DFT results

| Formula | Case | Functional | Bi–O bond length to the ligand's alcohol group [angstrom] | Bi–O(carboxy) bond length, shortest [angstrom] | Bi–O(ligand carboxyl) bond length (max.) [angstrom] | Shortest bismuth–water bond length [angstrom] | d_max(Bi–OH2) [angstrom] |
|---|---|---|---|---|---|---|---|
| aqueous [Bi(C₄H₃O₆)(H₂O)₃] complex | roughly octahedral, singlet, ligand bound by 1 alcohol O and 2 carboxyl O, protonated at alcohol O; ligand, in any protonation state: L-tartrate | B3LYP-D4/C-PCM with no outer waters | 2.166 | 2.295 | 2.307 | 2.570 | 2.706 |